Simulation summary

With DFT-PBE, we obtain for Nb6AsP5 (Cm) (+2% [001] uniaxial strain) a strain energy Es of 4.374 meV atom⁻¹ and a tension-positive uniaxial stress of 4.383 GPa.